Simulation summary

At the PBE level, a neutral Pt-on-Pd antisite in Pt2Pd (space group P-3m1) (27-atom cell) (remark: doubtful) shows a DOS near E_F (about ±0.4 eV) of 1.567 states/eV per atom.
At the PBEsol level, MgAgAs-type YAuPb(110) (9.5 Å thick) shows a DOS near E_F (about ±0.2 eV) of 0.487 states/eV per atom.